{"compound": "trigonal BaNb₂O₆ (barium metaniobate)", "space_group": "P3̄1m", "method": "r2SCAN meta-GGA", "conduction-band effective mass [m_0]": 2.50}
{"compound": "orthorhombic ZrCrB₄", "space_group": "Cmmm", "method": "r2SCAN meta-GGA", "first-neighbor distance r(B–B) [Å]": 1.72, "NN Cr–B separation [Å]": 2.22, "NN Zr–B separation [Å]": 2.52}
{"compound": "hexagonal YIr₂", "space_group": "P6₃/mmc", "method": "r2SCAN meta-GGA", "unscreened Drude ħω_p [eV]": 1.79, "smallest principal value of unscreened ħω_p [eV]": 1.51, "lowest plasmon energy ħω_pl [eV]": 10.26, "quasi-static Q_LSPR (−ε1/ε2) at 633 nm": 0.01, "solar absorptivity of the opaque material [%]": 37, "luminous transmittance of a 10 nm thick film [%]": 15}
{"compound": "rhombohedral K₂ZrI₆", "space_group": "R3̄", "method": "r2SCAN + SOC", "spin-orbit-induced spin splitting in the valence band [meV]": 0.00, "spin-splitting coefficient αVB [eV Å]": 0.00, "CB spin splitting [meV]": 0.00, "linear spin-splitting coefficient of the conduction band [eV Å]": 0.00}
{"compound": "monoclinic LaAlS₃", "space_group": "P2₁/c", "method": "r2SCAN meta-GGA", "abs(CQ) for Al [MHz]": 2.40, "maximum aluminum nuclear quadrupole resonance (NQR) frequency [MHz]": 0.699}
{"compound": "monoclinic Tl₃BSeS₂", "space_group": "P2₁/m", "method": "r2SCAN+rVV10", "atomic volume [Å3/atom]": 25.4}
{"compound": "hexagonal Mg₆RhIn₂", "space_group": "P6̄2m", "method": "r2SCAN meta-GGA", "N_4d(EF) of Rh in states/(eV·Rh atom)": 0.23, "N_5s(EF) of In in states/(eV·In atom)": 0.055, "N_5p(EF) of In in states/(eV·In atom)": 0.55}
{"compound": "tetragonal ZrCoPt₂", "space_group": "I4/mmm", "method": "r2SCAN meta-GGA", "E_f [eV per atom]": -0.80}
{"compound": "trigonal RbInSnF₆", "space_group": "P312", "method": "r2SCAN meta-GGA", "theoretical band gap [eV]": 3.95}
{"compound": "BaMg30FeO32", "space_group": "P4/mmm", "method": "r2SCAN+U", "distance to the convex hull [meV atom⁻¹]": 90, "theoretical density [g/cc]": 3.80}
{"compound": "orthorhombic Y₃CrB₇", "space_group": "Cmcm", "method": "r2SCAN meta-GGA", "average Bader charge of Y [e]": 1.65, "average Bader charge of Cr [e]": 0.90, "average Bader charge of B [e]": -0.83}
{"compound": "triclinic C₁₄H₁₈O₆", "space_group": "P1̄", "method": "r2SCAN+rVV10", "elastic tensor component C45 [GPa]": -11.5, "elastic tensor component C46 [GPa]": 11.8, "elastic tensor component C56 [GPa]": -7.6}
{"compound": "tetragonal Yb₂Au₂Pb", "space_group": "P4/mbm", "method": "r2SCAN meta-GGA", "elastic tensor component C11 [GPa]": 98.1, "elastic tensor component C12 [GPa]": 56.5, "elastic tensor component C13 [GPa]": 51.9, "elastic tensor component C33 [GPa]": 83.1, "elastic tensor component C44 [GPa]": 34.1, "elastic tensor component C66 [GPa]": 27.9}
{"compound": "Ta4NbSn", "space_group": "C2/m", "method": "r2SCAN meta-GGA", "average interband ε₂ between 800 and 2500 nm": 43}
{"compound": "triclinic Ni₂Mn₃Fe(PO₄)₆", "space_group": "P1", "method": "r2SCAN+U", "distance to the convex hull [meV atom⁻¹]": 31, "theoretical density [g/cc]": 3.61}
{"compound": "hexagonal YRh₆P₄", "space_group": "P6̄", "method": "r2SCAN meta-GGA", "σ_abs/V for a small spherical nanoparticle in water at λ = 400–700 nm [μm²/μm³]": 12, "σ_abs/V for a small spherical nanoparticle in water at λ = 700–1350 nm [μm²/μm³]": 4.3}
{"compound": "tetragonal La₄Sc", "space_group": "I4/mmm", "method": "r2SCAN meta-GGA", "remark": "metallic, and in good metals electrons carry most of the heat", "bulk/shear modulus ratio": 1.39, "longitudinal sound velocity vL [km s⁻¹]": 3.02, "shear-wave speed cs [km s⁻¹]": 1.83, "mean acoustic wave velocity [km s⁻¹]": 2.02, "Debye temperature (ΘD) [K]": 183, "minimum lattice contribution to the thermal conductivity [W/(m K)]": 0.34}
{"compound": "tetragonal CuAg₄Au₄", "space_group": "I4/mmm", "method": "r2SCAN meta-GGA", "lightness (L*)": 90, "a* coordinate in CIELAB color space": 3, "CIE 1976 b* coordinate": 24, "colour coordinate C* (CIELAB)": 24}
{"compound": "monoclinic Hf₂Zr₃TaN₆", "space_group": "C2/m", "method": "r2SCAN meta-GGA", "density of states at the Fermi level with spin-orbit coupling [per eV per atom]": 0.35, "spin-orbit-corrected cohesive energy E_coh [eV per atom]": 7.19}
{"compound": "tetragonal Sc₂NiPdC", "space_group": "P4/mmm", "method": "r2SCAN meta-GGA", "σ_abs/V for a small spherical nanoparticle in water at λ = 400–700 nm [μm²/μm³]": 23, "σ_abs/V for a small spherical nanoparticle in water at λ = 700–1350 nm [μm²/μm³]": 6.6}
{"compound": "tetragonal VFe₆Sn", "space_group": "P4/mmm", "method": "r2SCAN meta-GGA", "density of states at the Fermi level with spin-orbit coupling [per eV per atom]": 0.68}
{"compound": "monoclinic Y₂Sc₃Pd₂", "space_group": "C2/m", "method": "r2SCAN meta-GGA", "plasma energy [eV]": 1.92, "√⟨v_F²⟩ [×10⁵ m/s]": 1.90, "interconnect figure of merit ρλ [×10⁻¹⁶ Ω m²]": 28.5, "lowest plasma frequency ωp [eV]": 1.28, "largest principal value of ωp [eV]": 2.59, "electrical resistivity times electron mean free path (ρ·λ) for transport along the best axis [×10⁻¹⁶ Ω m²]": 16.9}
{"compound": "orthorhombic Ca₃Au₂Sn₃", "space_group": "Cmcm", "method": "r2SCAN meta-GGA", "density of states at the Fermi level with spin-orbit coupling [per eV per atom]": 0.36}
{"compound": "tetragonal NaBa₄P₃O", "space_group": "I4/mcm", "method": "r2SCAN+rVV10", "average Bader charge of Na [e]": 0.80, "average Bader charge of Ba [e]": 1.31, "average Bader charge of P [e]": -1.54, "average Bader charge of O [e]": -1.43}